DFT results

Task: estimate the r²SCAN molecular dynamics result for the recoil ejection of Mg from the surface of clean MgO(100) after replacing O with 2 F at 5.7 nm⁻² (one trajectory following a 13.92 eV push of Mg directly away from the surface along its normal, 3 Mg-O and 2 Mg-F bonds holding it, 2.27 Å beneath the uppermost atom, 1.41 nm² cell at 0 K).
Answer: magnetisation integrated within the Mg's atomic spheres at t = 5.19 fs 0.00 Bohr magnetons, magnetisation integrated within the Mg's atomic spheres at t = 10.67 fs 0.00 Bohr magnetons, magnetisation integrated within the Mg's atomic spheres at t = 15.71 fs 0.00 Bohr magnetons, magnetisation integrated within the Mg's atomic spheres at t = 22.75 fs 0.00 Bohr magnetons, magnetisation integrated within the Mg's atomic spheres at t = 31.33 fs 0.16 Bohr magnetons and magnetisation integrated within the Mg's atomic spheres at t = 39.81 fs 0.21 Bohr magnetons